First-principles data

Crystal	Symmetry	Case	Functional	Remark	Result
a-InZnO (In:Zn = 2:1)	-	In atom (bonded to 5 O; 2.64 Å from the defect) at interstitial H (charge -1; as a hydroxyl; nearest metals Zn at 2.2 Å, In at 2.3 Å, In at 2.4 Å, In at 2.6 Å and Zn at 2.7 Å)	r2SCAN	such values missed their lab check, which had only other elements; a learned potential made the glass; it may ionize in a larger cell; metals trap two of the electrons, and in HSE06 such forms are almost never as stable as charge +1; includes a lasting rearrangement of the glass	quadrupole coupling C_Q of ¹¹⁵In 154 MHz; field-gradient asymmetry η 0.78
H-terminated diamond(111) (one H per surface C atom)	-	band of the antisymmetric C-H stretch of CH3 bonded to N (the higher in wavenumber of 2 such; 3 modes per cell) at the reacting site after the step C-H* + Hf(NMe2)4 → C-Hf(NMe2)3* + HNMe2, simulation cell of 0.9 nm²	rev-vdW-DF2	not checked against measurements; the product may have lower forms	infrared intensity (per cell, field normal to the surface) 7.8 km/mol
the reaction Ru(cymene)(tmm)* → Ru(cyclo[C(CH(CH3)2)CHCHC(CH2)CHCH])(tmm)* + H* on Ru(0001) precovered with 7.5 O per nm²	-	1.59 nm² cell, cymene: p-cymene, tmm: trimethylenemethane	rev-vdW-DF2	the barrier may be too high, as the path starts above the reactants' lowest state	C-H distance in the transition state (breaking bond) 1.47 Å; magnitude of the transition state's imaginary frequency (rigid slab) 868 cm-1; net Bader charge on the adsorbate in the transition state 0.16 e; zero-point correction to the forward barrier -0.14 eV
AlTiN<sub>2</sub>	I4<sub>1</sub>/amd, no. 141	Br<sub>i</sub>, another low-energy site, Br kicks out an N and takes its site, Br next to 3 Al, 3 Ti and 11 N, host N displaced off lattice sites, 0.10 Å from the nearest ideal N site	RPBE on rescaled r²SCAN geometries	not checked against measurements; the small cell strains the interstitial, raising its energy	relative energy (above r2SCAN's most stable site, which has Br next to 3 Al and 3 Ti and 8 N, host N displaced off the lattice sites; without zero-point energy) 0.05 eV
bare Si<sub>0.5</sub>Ge<sub>0.5</sub>(100) in the p(2×2) buckled-dimer reconstruction	-	C atom (in C2H5Zn; bonded to 2 H, C and Zn) of reacted ZnEt2 (split into C2H5Zn (on Ge) and C2H5 (on Si)), adsorption density 0.82 nm⁻²	HSE06 ΔSCF on r²SCAN+rVV10 geometries	its lab check passed, but had no case like this; one random arrangement of the alloy; other products may be lower	core-level C 1s binding energy (from the vacuum level of the adsorbate-free surface, calibrated to one measured line) 288.77 eV
KNbO<sub>3</sub>(001) thin-film capacitor (polar tetragonal P4mm phase) with Ir-terminated IrAl(001) electrodes at zero bias (short circuit)	-	16 cation layers, NbO<sub>2</sub> below, KO above, CsCl-type IrAl lattice-matched to the film, abrupt interfaces, monodomain, polarization oriented toward the top interface	LDA on r²SCAN+rVV10 geometries	not checked against measurements; the electrode is strained by up to 6.1%; sensitive to the k-mesh; carriers spilled into the film in r2SCAN+rVV10, so barriers and fields reflect a pinned band edge, not the interface	out-of-plane electric field in the film (negative if it opposes the polarization) -1.2 MV/cm
reaction WH2Cp2(g) + 4 H2(g) → W(s) + 5 C2H4(g)	-	-	r²SCAN+rVV10//rev-vdW-DF2	this method missed its lab check, putting depositions too far uphill	electronic reaction energy -0.53 eV; reaction free energy with each gas at 1 bar (200 °C) -0.75 eV; reaction free energy with each gas at 1 bar (300 °C) -0.92 eV; reaction free energy with each gas at 1 bar (400 °C) -1.08 eV
a-ZrO<sub>2</sub> on a-Al<sub>2</sub>O<sub>3</sub>	-	O atom (bonded to 3 Al at 1.78 to 1.95 Å; 2.8 Å from the defect's centre; 2.8 Å into the amorphous Al2O3 from the interface) at an O vacancy (charge 0; 4.2 Å into the amorphous Al2O3 from the interface) in a stack	r²SCAN ΔSCF on HSE06 geometries	atoms' shifts narrowly missed their lab check; one small model of the interface	core-level O 1s binding-energy shift (relative to the same atom without the defect) 0.03 eV